{"compound": "rhombohedral Ag₇CuO₄", "space_group": "#166", "system": "(101̄0) biaxial strain, ε = +1%", "method": "PBE", "lattice parameter c [angstrom]": 15.26, "ρ [g cm⁻³]": 6.845, "average nearest-neighbor distance [angstrom]": 2.026, "smallest first-neighbour distance of silver [angstrom]": 2.061, "maximum first-shell Ag–neighbour separation r_max [angstrom]": 2.135, "ε_⊥ (normal to the (101̄0) plane) [%]": -1.755}
{"compound": "cubic Co₇Ti₄Ge₆", "space_group": "#229", "system": "under 4 GPa", "method": "PBEsol", "theoretical VBM–CBM gap [eV]": 0.00}
{"compound": "Nb6SiAs", "space_group": "Pm-3", "system": "on the lattice of V6SiAs", "method": "WC", "density of states within about 0.2 eV of the Fermi energy [states/eV per atom]": 0.808}
{"compound": "monoclinic NiPt₃Ti₄Si₈", "space_group": "#6", "system": "-2% axial strain in the [001] direction", "method": "r²SCAN", "theoretical VBM–CBM gap [eV]": 0.00}